Computed values

formula & system & method & remark & E_seg vs. substitutional solute in bulk Ir (E_seg < 0: segregation favored) [eV] \\
\hline
Zn at the Σ7 (321)[-111] symmetric tilt grain boundary in fcc Ir & substituting for Ir 2.5 Å from the boundary plane, one solute atom per 0.83 nm² & r²SCAN & this method missed its lab check & -0.03 \\